DFT results

compound & space group & experimental value & method & remark & formation energy [eV/atom] \\
\hline
FeCo2Pd5 & Cmmm & - & SevenNet-0 (machine-learned potential) & - & 0.0 \\
AgPtAu$_6$ & No. 139 & - & PBEsol & - & 0.0 \\
Mg$_3$TiRh$_4$ & No. 123 & - & LAK & doubtful: it includes the strain energy of another functional's geometry & -0.7 \\
Mg$_4$Hf$_4$Cu$_3$AgIn$_4$ & No. 215 & - & rMS-RPBEl & doubtful: it includes the strain energy of another functional's geometry & -0.1 \\
Ca$_2$Zn$_4$AlSn$_3$ & No. 21 & - & PET-OMat-S (machine-learned potential) & - & -0.3 \\
Pb$_2$Mo$_2$NO$_5$ & No. 123 & - & PBEsol & - & -1.4 \\
Ti2CoPtSi2 & R3m & - & HSE06 & - & -0.5 \\
Sc$_3$Pd$_2$Cu & No. 164 & - & MACE-MPA-0 (machine-learned potential) & - & -0.7 \\
Sc$_4$PtCo$_2$Ga & No. 166 & - & r²SCAN & - & -0.7 \\
LaSe$_2$ & No. 28 & - & r²SCAN & - & -2.0 \\
LiSeO$_2$F & No. 11 & - & SevenNet-0 (machine-learned potential) & doubtful: it relaxed to a cell whose proportions differ from the given one's by over 8% & -1.5 \\
ordered InAs$_{0.25}$Sb$_{0.75}$ & No. 7 & - & optPBE-vdW & doubtful: it includes the strain energy of another functional's geometry & -0.1 \\
YNiAu$_4$ & No. 216 & - & HSE06 & - & -0.2 \\
Nb$_4$Cr & No. 87 & - & PET-OMat-S (machine-learned potential) & - & 0.1 \\
CTe$_2$ & No. 62 & - & r²SCAN+D4+SOC & doubtful: it includes the strain energy of another functional's geometry & 1.1 \\
FeSi & Pm-3m & FeSi (P213): formation enthalpy = -19 kcal/mol (298 K) & PBEsol & - & -0.6 \\
Sr$_2$IrPtGa$_4$ & No. 38 & - & PBEsol & - & -0.6 \\
CaHfPb$_2$O$_6$ & No. 216 & - & HSE06 & - & -2.1 \\
ordered AlAs$_{0.4}$Sb$_{0.6}$ & No. 160 & - & vdW-DF-cx & - & -0.2 \\
NaPtTl$_2$F$_6$ & No. 139 & - & PBEsol & - & -1.7 \\
SnPb$_4$S$_2$Te$_3$ & No. 107 & - & r²SCAN & - & -0.5 \\
Hf$_2$ZnAl & No. 47 & - & HSE06 & - & -0.2 \\
Cu$_2$Ag & No. 194 & - & r²SCAN & - & 0.2 \\
ordered InGaSn$_{0.5}$Ge$_{0.5}$Te$_3$ & No. 38 & - & HSE06 & - & -0.2 \\